| compound | system | method | remark | result |
|---|---|---|---|---|
| pristine Si(100) with tilted dimers in a p(2×2) arrangement | reaction SiH3Cl → SiH3* + Cl*, 1.18 nm² supercell | rev-vdW-DF2//r²SCAN+rVV10 | r2SCAN+rVV10 missed its lab check on barriers; a lower path may exist | activation barrier (from the adsorbed state) 0.21 eV; transition-state energy (relative to the separated reactants) -0.27 eV |
| amorphous HfO2 with 6.7 OH per nm² | reaction O-H* + Hf(OtBu)4 → O-Hf(OtBu)3* + tBuOH (Hf(OtBu)4 = tetrakis(tert-butoxo)hafnium) at a full inhibitor layer of butylphosphonic acid (bound by BuPO3H2 + OH* → PC4H10O3* + H2O; 3.3 per nm²), 1.19 nm² cell | r²SCAN+rVV10 | not checked against measurements; crowded by its periodic images; from a constrained structure, not a true saddle; one patch of a glass that a learned potential made; other bonds change too | activation barrier (from the adsorbed state) 6.90 eV |
| Cl-covered Si(001)-2×1 | reaction Ge (second layer) + Si (top layer) → Ge (top layer) + Si (second layer) (direct exchange between the top two layers; the two bonded atoms swap places directly, with no adatom or vacancy to help), 2.36 nm² cell | RPBE//r²SCAN+rVV10 | not checked against measurements | activation barrier 3.25 eV; reverse barrier 2.97 eV |
| α-cristobalite SiO2(101) with 4.9 single silanols per nm² | etch step (*O)2GeF2 + HCl(g) → (*O)GeClF2 + *OH (HCl breaking the Ge-O back bond; once the site has reacted with 1 HF; Ge in place of the reacting Si atom), 1.63 nm² cell | RPBE//r²SCAN+rVV10 | r2SCAN+rVV10 missed its lab check on barriers | activation barrier (from the adsorbed state) 1.31 eV; transition-state energy (relative to the separated reactants) 1.22 eV; reverse barrier 1.62 eV |
| hydroxylated MgO(111) at a bridging OH density of 13.1 nm⁻² | reaction O-H* + O-Mg(C5H5)* → (O)2Mg* + CpH (later ligand exchange; following O-H* + MgCp2 → O-Mg(C5H5)* + CpH; the grafted Mg is bonded to one O and two OH of the surface), 0.91 nm² surface cell | ωB97M-V//r²SCAN+rVV10 | r2SCAN+rVV10 missed its lab check on barriers; no saddle was found | activation barrier 2.68 eV |
| amorphous Al2O3 with 7.2 OH per nm² | reaction C2F3O2* + H2 → CF3COOH + H* at a full inhibitor layer of CF3COOH (bound by CF3COOH + OH* → C2O2F3* + H2O; 3.6 per nm²), 1.11 nm² cell | HSE06-D3(BJ)//r²SCAN+rVV10 | r2SCAN+rVV10 missed its lab check on layers' densities and losses; one patch of a glass that a learned potential made; the slab has a lower form | activation barrier (from the adsorbed state) 1.97 eV; transition-state energy (relative to the separated reactants) 1.83 eV; reaction energy (from the separated reactants to the adsorbed products) 1.10 eV; reaction energy (from the separated reactants to the separated products) 1.92 eV; desorption energy of the gaseous product 0.82 eV |